compound & case & functional & remark & result \\
\hline
a-InGaZnO (In:Ga:Zn = 2:1:3) & O atom (of a hydroxyl; neighbours Zn at 1.89 Å (which has 4 O), Zn at 2.04 Å (5 O), In at 2.30 Å (6 O); H at 0.970 Å; 0.97 Å from the defect) at interstitial H (charge +1; as a hydroxyl; nearest metals Zn at 2.3 Å, Zn at 2.4 Å, Ga at 2.5 Å, In at 2.9 Å and In at 2.9 Å) & LAK ΔSCF on r2SCAN geometries & a learned potential made the glass; without the cell's charged background, about 0.2 eV higher per unit of positive charge & EB(O 1s) − ⟨EB(O 1s, defect-free film)⟩ 1.64 eV \\
BPSG oxide with atomic ratios B/Si = 3/14 and P/Si = 2/14 (simulation cell Si28B6P4O75) & reaction P=O + HF → P(F)-OH of one molecule with one P=O bond, at one 1.45 Å bond picked as typical, with the attacked P bonded to O at 1.45, O at 1.57, O at 1.57 and O at 1.58 Å, and the double bond's O to P at 1.45 Å, the 1st of 2 such & transition-state theory on r2SCAN+rVV10 & not checked against measurements; the glass is a bond-switching model; may be several orders of magnitude too high; no tunnelling or back reaction & base-10 logarithm of the unimolecular rate constant in s⁻¹ for reaction of the pre-reactive complex at 25 °C -4.0; log₁₀ of the pseudo-first-order rate constant per bond in s⁻¹, in equilibrium with gas at 1 bar and 25 °C -4.0 \\
amorphous InGaZnO4 quenched at 270 K/ps & In atom (bonded to 6 O; 3.57 Å from the defect) at interstitial H (charge -1; as H on metal; nearest metals Zn at 1.7 Å, In at 1.8 Å, Ga at 3.0 Å, Zn at 3.0 Å and Ga at 3.5 Å) & r2SCAN & not checked against measurements; a learned potential made the glass; usually not the lowest form at this charge; without the cell's charged background, about 0.2 eV higher per unit of positive charge; with the core hole its sign may differ & initial-state ΔBE(In 1s) vs. the In mean in the defect-free film 0.09 eV; change in the atom's initial-state In 1s binding energy on introducing the defect -0.01 eV \\
InN & magnesium atom occupying an indium lattice site, with the pure elements as reservoirs & r2SCAN with HSE06 band edges & an unsure finite-size correction; not checked against measurements & defect formation enthalpy with the Fermi energy at midgap 0.21 eV; stable charge state q at midgap EF -1 e \\